First-principles data

1. CH3OH* → CH2OH* + H* on Mo(110) already carrying 7.1 × 10¹⁴ F adatoms/cm², 1.12 nm² cell: harmonic transition-state theory on r2SCAN+rVV10//rev-vdW-DF2 (remark: the same calculation in rev-vdW-DF2 missed its lab check on clean surfaces' barriers; the barrier may be too high, as the path starts above the reactants' lowest state; the layer rearranges into a higher form than its reference, and a lower one may exist; any barrier to entering the layer is left out) log10 γ (reaction probability per gas-phase collision with the surface, no blocking by the layer, 300 °C) -3.2